Calculated properties

compound & space group & theory & remark & net magnetization [Bohr magnetons per atom] \\
\hline
SrCaRuCuO6 & R3 & r2SCANh & doubtful & 0.1 \\